Simulation summary

* MgBi2O6 (space group No. 162): vdW-DF-C09 elastic tensor component C44 49.74 GPa, νH 0.308, isotropic aggregate VP 4.654 km s⁻¹, transverse wave speed cT in a polycrystalline solid 2.450 km s⁻¹, Debye temperature (elastic) 344.7 K
* Mg2YCo2 (space group No. 139): PET-OMat-S (machine-learned potential) elastic tensor component C44 28.77 GPa, νH 0.330, isotropic aggregate VP 4.851 km s⁻¹, transverse wave speed cT in a polycrystalline solid 2.446 km s⁻¹, Debye temperature (elastic) 309.7 K
* Pt3Cd2Cu (space group P-3m1): PET-OMAD-S (machine-learned potential) elastic tensor component C44 46.95 GPa, νH 0.369, isotropic aggregate VP 3.930 km s⁻¹, transverse wave speed cT in a polycrystalline solid 1.792 km s⁻¹, Debye temperature (elastic) 240.7 K
* BaSrPd2P2 (space group No. 164): PET-OMat-S (machine-learned potential) elastic tensor component C44 25.84 GPa, νH 0.329, isotropic aggregate VP 4.203 km s⁻¹, transverse wave speed cT in a polycrystalline solid 2.120 km s⁻¹, Debye temperature (elastic) 246.6 K
* Co7Ga (space group No. 225): DFT-PBEsol elastic tensor component C44 125.7 GPa, largest single-site spin moment (m_max) 1.525 μB, νH 0.330, isotropic aggregate VP 5.987 km s⁻¹, transverse wave speed cT in a polycrystalline solid 3.013 km s⁻¹, Debye temperature (elastic) 456.6 K
* SrFeCoP2 (space group No. 119): MACE-MPA-0 (machine-learned potential) elastic tensor component C44 35.30 GPa, νH 0.287, isotropic aggregate VP 5.365 km s⁻¹, transverse wave speed cT in a polycrystalline solid 2.932 km s⁻¹, Debye temperature (elastic) 382.8 K
* Cu3VO3Te (space group No. 160): PET-OMAD-S (machine-learned potential) elastic tensor component C44 31.77 GPa, νH 0.301, isotropic aggregate VP 3.887 km s⁻¹, transverse wave speed cT in a polycrystalline solid 2.072 km s⁻¹, Debye temperature (elastic) 273.4 K
* VAuGa2 (space group P4/mmm): DFT-PBEsol elastic tensor component C44 -6.91 GPa, isotropically averaged Drude plasma energy 3.989 eV, Drude plasma frequency for light polarized in the basal plane 4.195 eV, Drude ħω_p (c-axis component) 3.541 eV, product of resistivity and electron mean free path, averaged over directions 16.34 10⁻¹⁶ Ω m², bulk resistivity × MFP, basal plane 14.58 10⁻¹⁶ Ω m²